{"compound": "Cu(111) (clean surface)", "system": "bis(ethylcyclopentadienyl)ruthenium adsorbed on a full inhibitor layer of butyl(dimethylamino)dimethylsilane (bound by SiMe2(nBu)(NMe2) → SiC8H20N* + ½ H2; 1.3 per nm²), 1.48 nm² cell, gas at 10 Pa", "method": "transition-state theory on optB88-vdW//r²SCAN+rVV10", "remark": "not checked against measurements; with estimated vibrations", "base-10 logarithm of the equilibrium fractional coverage of the intact adsorbate at 250 °C, without reactions": -4.6}
{"compound": "amorphous HfO2 with 6.7 OH per nm²", "system": "tetrakis(ethylmethylamido)hafnium adsorbed on a full inhibitor layer of ethanol (bound by EtOH + OH* → C2H5O* + H2O; 5.9 per nm²), less one molecule per cell,, 1.19 nm² cell, gas at 10 Pa", "method": "transition-state theory on r²SCAN+rVV10", "remark": "not checked against measurements; crowded by its periodic images; one patch of a glass that a learned potential made; with estimated vibrations", "base-10 logarithm of the equilibrium fractional coverage of the intact adsorbate at 250 °C, without reactions": -8.0}
{"compound": "W(110), with half a layer of O in threefold hollows (2×1)", "system": "tricarbonyl(trimethylenemethane)ruthenium adsorbed on a full inhibitor layer of (dimethylamino)trimethylsilane (bound by SiMe3(NMe2) → SiC3H9* + C2H6N*; 1.2 per nm²), 1.70 nm² cell, gas at 10 Pa", "method": "transition-state theory on optB88-vdW//r²SCAN+rVV10", "remark": "not checked against measurements; the inhibitors move aside, over an unknown barrier; with estimated vibrations", "base-10 logarithm of the equilibrium fractional coverage of the intact adsorbate at 250 °C, without reactions": -11.5}
{"compound": "a-SiO2 with a surface OH coverage of 4.1 per nm²", "system": "MoO2Cl2 adsorbed on a full inhibitor layer of phenylphosphonic acid (bound by PhPO3H2 + OH* → PC6H6O3* + H2O; 3.4 per nm²), less one molecule per cell,, 1.45 nm² cell, gas at 10 Pa", "method": "transition-state theory on r²SCAN+rVV10", "remark": "not checked against measurements; one patch of a glass that a learned potential made; the slab has a lower form; with estimated vibrations", "base-10 logarithm of the equilibrium fractional coverage of the intact adsorbate at 400 °C, without reactions": -3.8}
{"compound": "clean TiN(100)", "system": "bis(ethylcyclopentadienyl)ruthenium adsorbed on a full inhibitor layer of octylphosphonic acid (bound by OctPO3H2 → PC8H18O3* + ½ H2; 5.0 per nm²), 1.78 nm² cell, gas at 10 Pa", "method": "transition-state theory on optB88-vdW//r²SCAN+rVV10", "remark": "not checked against measurements; its electronic state is in doubt; with estimated vibrations", "base-10 logarithm of the equilibrium fractional coverage of the intact adsorbate at 250 °C, without reactions": -8.5}
{"compound": "Ru(0001) (clean surface)", "system": "(cyclopentadienyl)tris(dimethylamido)hafnium adsorbed on a full inhibitor layer of butyltrihydroxysilane (bound by Si(nBu)(OH)3 → SiC4H11O3* + ½ H2; 5.1 per nm²), 1.57 nm² cell, gas at 10 Pa", "method": "transition-state theory on rev-vdW-DF2//r²SCAN+rVV10", "remark": "not checked against measurements; with estimated vibrations", "base-10 logarithm of the equilibrium fractional coverage of the intact adsorbate at 250 °C, without reactions": -9.9}
{"compound": "Mo(110) (clean surface)", "system": "MoF6 adsorbed on a full inhibitor layer of 3-hexyne (bound by hexyne → C6H9* + ½ H2; 3.3 per nm²), 1.54 nm² cell, gas at 10 Pa", "method": "transition-state theory on r²SCAN+rVV10", "remark": "not checked against measurements; it binds more strongly between the inhibitors; the adsorbed precursor is ionized, so this holds only at about one per cell; with estimated vibrations", "base-10 logarithm of the equilibrium fractional coverage of the intact adsorbate at 400 °C, without reactions": -1.1}